Simulation summary

Calculations on Li2PdH4 (I4/mmm) with r2SCAN yield a CBM effective mass of 0.35 m_e.
With WC, we obtain for RbAsCl$_3$F (P1, No. 1) (remark: doubtful) a CBM effective mass of 2.91 m_e.
With LDA, we obtain for Bi$_3$AsO$_4$F$_4$ (P1, No. 1) (remark: doubtful) a CBM effective mass of 0.66 m_e.
Calculations on Y$_2$VAsO$_8$ (I$\bar{4}$m2, No. 119) with mBEEF yield a CBM effective mass of 2.33 m_e.
With HSE06, we obtain for SrCaSn$_2$Te$_3$S (Pm, No. 6) (remark: doubtful) a CBM effective mass of 0.29 m_e.
Calculations on Cu$_2$C$_4$N$_2$H$_4$IBr (P1, No. 1) with BEEF-vdW (remark: doubtful) yield a CBM effective mass of 2.91 m_e.
Calculations on strontium calcium sulfide (SrCa$_2$S$_3$) (P$\bar{3}$m1, No. 164) with LDA yield a CBM effective mass of 0.39 m_e.
Calculations on PtClBr$_3$ (Cc, No. 9) with PBEsol yield a CBM effective mass of 1.90 m_e.